Ag2CdSiSSe3 (space group No. 8)
functional: DFT-LDA
remark: without LO-TO splitting
top optical phonon: 472 cm⁻¹